Calculated properties

Ga$_{6}$N$_{3}$P$_{2}$As (space group P3m1)
functional: r²SCAN
E$_{f}$: -0.28 eV/atom

ordered Sn$_{0.25}$Si$_{0.75}$ (space group P3m1)
functional: PET-OMAD-S (machine-learned potential)
E$_{f}$: 0.13 eV/atom

GeBi2Te4 (space group R3m)
functional: rVV10
remark: doubtful: it includes the strain energy of another functional's geometry
E$_{f}$: -0.17 eV/atom
experimental value: GeBi2Te4 (R-3m): formation enthalpy = -114 kJ/mol, or -0.169 eV/atom

LuAP (space group R3c)
functional: SevenNet-0 (machine-learned potential)
E$_{f}$: -3.35 eV/atom

barium lead hafnium oxide (BaPbHf$_{2}$O$_{6}$) (space group I$\bar{4}$2m)
functional: PBE
E$_{f}$: -2.92 eV/atom

manganese cobalt nickel boride (MnCoNi$_{2}$B$_{2}$) (space group Fmm2)
functional: MACE-MPA-0 (machine-learned potential)
E$_{f}$: -0.28 eV/atom

Nb$_{2}$Zr$_{2}$SrBa$_{2}$O$_{12}$ (space group R$\bar{3}$m)
functional: LDA
remark: doubtful: it includes the strain energy of another functional's geometry
E$_{f}$: -3.55 eV/atom

Al$_{4}$In$_{4}$AsN$_{7}$ (space group P3m1)
functional: PET-OMat-S (machine-learned potential)
E$_{f}$: -0.45 eV/atom

ordered SnPtSe$_{3.5}$S$_{0.5}$, nanosheet
functional: rev-vdW-DF2
E$_{f}$: -0.28 eV/atom

In$_{6}$Se$_{3}$Te$_{2}$S (space group Cm)
functional: r²SCAN+D4
E$_{f}$: -0.60 eV/atom

VTiSiGe (space group Pmm2)
functional: PBEsol
remark: doubtful: it includes the strain energy of another functional's geometry
E$_{f}$: -0.42 eV/atom

ordered Ba$_{0.5}$Sr$_{0.5}$ZrO$_{3}$ (space group I$\bar{4}$2m)
functional: PBE
E$_{f}$: -3.29 eV/atom

scandium indium gallium oxide (ScIn$_{2}$GaO$_{6}$) (space group R3)
functional: PBEsol
E$_{f}$: -2.19 eV/atom

Sr$_{2}$LaIn intermetallic (space group Fm$\bar{3}$m)
functional: PET-MAD-S 1.6 (machine-learned potential)
E$_{f}$: -0.05 eV/atom

Hf$_{2}$Ti$_{3}$C$_{2}$N$_{3}$ (space group R3m)
functional: PBEsol
E$_{f}$: -1.52 eV/atom

lanthanum yttrium telluride (LaYTe$_{6}$) (space group Amm2), nanosheet, 1L
functional: PBE+D3(BJ)
E$_{f}$: -0.97 eV/atom

ordered In$_{0.8}$Al$_{0.1}$Ga$_{0.1}$P$_{0.2}$As$_{0.8}$ (space group Pm)
functional: PBE
E$_{f}$: -0.25 eV/atom

RuO2 (space group P42/mnm)
functional: PBE
remark: doubtful: it includes the strain energy of another functional's geometry
E$_{f}$: -1.02 eV/atom
experimental value: formation enthalpy = -305 kJ/mol

magnesium zirconium antimonide (MgZrSb$_{2}$) (space group R$\bar{3}$m)
functional: PBEsol
E$_{f}$: -0.42 eV/atom

ordered Cd$_{0.5}$Zn$_{0.5}$S (space group P6$_{3}$mc)
functional: PBE
E$_{f}$: -0.70 eV/atom

chalcopyrite lithium aluminum telluride
functional: PBEsol
E$_{f}$: -0.66 eV/atom

ordered Cs$_{0.5}$Rb$_{0.5}$O$_{3}$Cl (space group R3m)
functional: PBE+D3
remark: doubtful: it relaxed to a cell whose proportions differ from the given one's by over 8%
E$_{f}$: -0.89 eV/atom

Sc2GaAlS6 (space group R3)
functional: PBE
E$_{f}$: -1.29 eV/atom

mercury zinc selenide (HgZn$_{5}$Se$_{6}$) (space group Pm)
functional: r²SCAN
E$_{f}$: -0.73 eV/atom

HfIr2O8W (space group Pmmm, orthorhombic)
functional: LDA
E$_{f}$: -2.20 eV/atom

Mo2SSe3 (space group Pmn21), sheet, 1 layer
functional: PET-MAD-S 1.6+D3(BJ) (machine-learned potential)
E$_{f}$: -0.75 eV/atom

AlNb$_{2}$C MAX phase (space group P6$_{3}$/mmc)
functional: PBE
E$_{f}$: -0.58 eV/atom

ordered In$_{0.25}$Ga$_{0.5}$Al$_{0.25}$P (space group C2)
functional: SevenNet-l3i5 (machine-learned potential)
E$_{f}$: -0.43 eV/atom

titanium tin oxide (TiSnO$_{4}$) (space group I4$_{1}$/a)
functional: WC
E$_{f}$: -2.30 eV/atom

Fe$_{3}$Ni$_{2}$ intermetallic (space group R$\bar{3}$m)
functional: WC
E$_{f}$: 0.04 eV/atom

La3YZr4O14 (space group R-3m)
functional: PBE
E$_{f}$: -3.50 eV/atom

PdRbCsBr$_{5}$Cl (space group Imm2)
functional: LDA
remark: doubtful: it includes the strain energy of another functional's geometry
E$_{f}$: -1.41 eV/atom